Within HSE06, tetragonal Be<sub>12</sub>Pd [I4/mmm] (at the r2SCAN equilibrium geometry) is found to have a Sharvin conductance per unit area through the (001) plane of 0.395 ×10¹⁵ S/m², a Sharvin conductance per unit area through the (100) plane of 0.307 ×10¹⁵ S/m², a Sharvin conductance per unit area through the (110) plane of 0.285 ×10¹⁵ S/m², a Sharvin conductance per unit area through the (101) plane of 0.383 ×10¹⁵ S/m² and a Sharvin conductance per unit area through the (111) plane of 0.373 ×10¹⁵ S/m². Within r2SCAN + SOC, Y2Rh3Sn5 [Cmc21] (r2SCAN structure, axes a < c < b) is found to have a Sharvin conductance per unit area through the (001) plane of 0.208 ×10¹⁵ S/m², a Sharvin conductance per unit area through the (100) plane of 0.519 ×10¹⁵ S/m², a Sharvin conductance per unit area through the (010) plane of 0.125 ×10¹⁵ S/m², a Sharvin conductance per unit area through the (110) plane of 0.513 ×10¹⁵ S/m², a Sharvin conductance per unit area through the (101) plane of 0.468 ×10¹⁵ S/m² and a Sharvin conductance per unit area through the (011) plane of 0.205 ×10¹⁵ S/m². Within r²SCAN, YAuIn [P-62m] (r2SCAN structure) is found to have a Sharvin conductance per unit area through the (0001) plane of 0.504 ×10¹⁵ S/m², a Sharvin conductance per unit area through the (10-10) plane of 0.150 ×10¹⁵ S/m², a Sharvin conductance per unit area through the (11-20) plane of 0.146 ×10¹⁵ S/m² and a Sharvin conductance per unit area through the (10-11) plane of 0.454 ×10¹⁵ S/m². orthorhombic Cd<sub>2</sub>Ba [Imma] (crystal structure from r²SCAN, cell edges a, b, c in order of increasing length) was studied in PBEsol, where its Sharvin conductance per unit area through the (001) plane equals 0.244 ×10¹⁵ S/m², its Sharvin conductance per unit area through the (100) plane equals 0.280 ×10¹⁵ S/m², its Sharvin conductance per unit area through the (010) plane equals 0.230 ×10¹⁵ S/m², its Sharvin conductance per unit area through the (110) plane equals 0.274 ×10¹⁵ S/m², its Sharvin conductance per unit area through the (101) plane equals 0.270 ×10¹⁵ S/m² and its Sharvin conductance per unit area through the (011) plane equals 0.245 ×10¹⁵ S/m². Within HSE06, orthorhombic CuHfSi [Pnma] (structure optimized with r2SCAN, axes chosen so that c > a > b) is found to have a Sharvin conductance per unit area through the (001) plane of 0.332 ×10¹⁵ S/m², a Sharvin conductance per unit area through the (100) plane of 0.466 ×10¹⁵ S/m², a Sharvin conductance per unit area through the (010) plane of 0.370 ×10¹⁵ S/m², a Sharvin conductance per unit area through the (110) plane of 0.389 ×10¹⁵ S/m², a Sharvin conductance per unit area through the (101) plane of 0.432 ×10¹⁵ S/m² and a Sharvin conductance per unit area through the (011) plane of 0.364 ×10¹⁵ S/m². β-MgAgSb [P4/nmm] (r2SCAN structure) was studied in r2SCAN + SOC, where its Sharvin conductance per unit area through the (001) plane equals 0.0929 ×10¹⁵ S/m², its Sharvin conductance per unit area through the (100) plane equals 0.0977 ×10¹⁵ S/m², its Sharvin conductance per unit area through the (110) plane equals 0.108 ×10¹⁵ S/m², its Sharvin conductance per unit area through the (101) plane equals 0.104 ×10¹⁵ S/m² and its Sharvin conductance per unit area through the (111) plane equals 0.110 ×10¹⁵ S/m². Ba2NiSi3 [P-62m] (r2SCAN structure) was studied in HSE06, where its Sharvin conductance per unit area through the (0001) plane equals 0.417 ×10¹⁵ S/m², its Sharvin conductance per unit area through the (10-10) plane equals 0.0976 ×10¹⁵ S/m², its Sharvin conductance per unit area through the (11-20) plane equals 0.0981 ×10¹⁵ S/m² and its Sharvin conductance per unit area through the (10-11) plane equals 0.391 ×10¹⁵ S/m². Within HSE06, Ba2BiSb2 [Immm] (r2SCAN structure, axes a < b < c) (remark: without dispersion, so weakly bound layers or chains may lie too far apart) is found to have a Sharvin conductance per unit area through the (111) plane of 0.286 ×10¹⁵ S/m². orthorhombic PtNbGe [Pnma] (structure optimized with r2SCAN, axes chosen so that c > a > b) was studied in HSE06, where its Sharvin conductance per unit area through the (001) plane equals 0.372 ×10¹⁵ S/m², its Sharvin conductance per unit area through the (100) plane equals 0.356 ×10¹⁵ S/m², its Sharvin conductance per unit area through the (010) plane equals 0.343 ×10¹⁵ S/m², its Sharvin conductance per unit area through the (110) plane equals 0.337 ×10¹⁵ S/m², its Sharvin conductance per unit area through the (101) plane equals 0.361 ×10¹⁵ S/m² and its Sharvin conductance per unit area through the (011) plane equals 0.340 ×10¹⁵ S/m². V2GaC [P63/mmc] was studied in r2SCAN + SOC (remark: not checked against measurements), where its Sharvin conductance per unit area through the (0001) plane equals 0.432 ×10¹⁵ S/m², its Sharvin conductance per unit area through the (10-10) plane equals 0.698 ×10¹⁵ S/m², its Sharvin conductance per unit area through the (11-20) plane equals 0.695 ×10¹⁵ S/m², its Sharvin conductance per unit area through the (10-11) plane equals 0.696 ×10¹⁵ S/m² and its orientation-averaged ballistic conductance per unit area equals 0.632 ×10¹⁵ S/m². C14 Laves phase Re<sub>2</sub>Sc (at the r2SCAN equilibrium geometry) was studied in r2SCAN + SOC, where its Sharvin conductance per unit area through the (0001) plane equals 0.535 ×10¹⁵ S/m², its Sharvin conductance per unit area through the (10-10) plane equals 0.495 ×10¹⁵ S/m², its Sharvin conductance per unit area through the (11-20) plane equals 0.505 ×10¹⁵ S/m² and its Sharvin conductance per unit area through the (10-11) plane equals 0.530 ×10¹⁵ S/m². CaCu5-type SrCu5 [P6/mmm] (r2SCAN structure) was studied in r²SCAN, where its Sharvin conductance per unit area through the (0001) plane equals 0.852 ×10¹⁵ S/m², its Sharvin conductance per unit area through the (10-10) plane equals 0.560 ×10¹⁵ S/m², its Sharvin conductance per unit area through the (11-20) plane equals 0.584 ×10¹⁵ S/m² and its Sharvin conductance per unit area through the (10-11) plane equals 0.794 ×10¹⁵ S/m². cubic Rh<sub>7</sub>Lu<sub>4</sub>Ge<sub>6</sub> [Im-3m] (at the r2SCAN equilibrium geometry) was studied in r2SCAN + SOC, where its Sharvin conductance per unit area through the (001) plane equals 0.308 ×10¹⁵ S/m², its Sharvin conductance per unit area through the (110) plane equals 0.324 ×10¹⁵ S/m² and its Sharvin conductance per unit area through the (111) plane equals 0.327 ×10¹⁵ S/m². orthorhombic PtBaAs<sub>2</sub> [Cmcm] (DFT-r2SCAN optimised structure, c<sub>0</sub> < a<sub>0</sub> < b<sub>0</sub>) was studied in LAK, where its Sharvin conductance per unit area through the (111) plane equals 0.390 ×10¹⁵ S/m². Within LAK, NaTl-type ZnLi [Fd-3m] (at the r2SCAN equilibrium geometry) is found to have a Sharvin conductance per unit area through the (001) plane of 0.899 ×10¹⁵ S/m², a Sharvin conductance per unit area through the (110) plane of 0.874 ×10¹⁵ S/m² and a Sharvin conductance per unit area through the (111) plane of 0.903 ×10¹⁵ S/m². cubic Zn<sub>7</sub>Ru<sub>9</sub>Sb<sub>8</sub> [Fm-3m] (at the r2SCAN equilibrium geometry) was studied in HSE06, where its Sharvin conductance per unit area through the (001) plane equals 0.173 ×10¹⁵ S/m², its Sharvin conductance per unit area through the (110) plane equals 0.172 ×10¹⁵ S/m² and its Sharvin conductance per unit area through the (111) plane equals 0.177 ×10¹⁵ S/m².